PBEsol run on PtZn2Al [P4/mmm] finished: atomic volume = 14.1 Å³ per atom
HSE06 run on Zr2CoNi [P2_1/m], (001) in-plane biaxial strain of -1% finished: atomic volume = 16.0 Å³ per atom